First-principles data

We ran DFT-LDA on Ni2GeSi (P21/m) and found that its volume is 12 Å³ per atom. When ZnHg2Te3 (C2) (biaxial ε∥ = +1%, (100) plane) is calculated with DFT (PBEsol), the energy relative to the unstrained cell is 0.882 meV/atom and the mean in-plane stress, positive in tension is 0.478 GPa. When Ga2InP2Sb (P3m1) is calculated with DFT (PBE), the density of states within about 0.2 eV of the Fermi level is 0.146 states/eV per atom. When RuO2 (P42/mnm) is calculated with DFT (PBEsol), the density of states within about 0.2 eV of the Fermi level is 0.573 states/eV per atom. When Pt3PdGeSi3 (Pm) (-1.5% biaxial strain in the (010) plane) is calculated with DFT (PBE), the density of states within about 0.2 eV of the Fermi level is 0.246 states/eV per atom, the energy relative to the unstrained cell is 4.549 meV/atom and the mean in-plane stress, positive in tension is -3.104 GPa. We ran r2SCAN meta-GGA on AuNaC2N2 (R-3) (+1% (0001) biaxial strain, out-of-plane dimension fixed) and found that its mean electron mass is 0.28 electron masses. We ran DFT (PBE) on Al6Se7 (P21/m) (biaxial ε∥ = +2%, (100) plane) and found that its volume is 22 Å³ per atom. When TiZrS4 (P-4m2) (at 4 GPa) is calculated with DFT (PBEsol), the lattice constant a is 4.223 Å, the lattice constant c is 6.089 Å, the density is 4.087 g/cm³, the mean distance to the nearest neighbour is 2.453 Å, the shortest distance from Ti to its first shell of neighbours is 2.419 Å and the longest distance from Ti to its first shell of neighbours is 2.419 Å.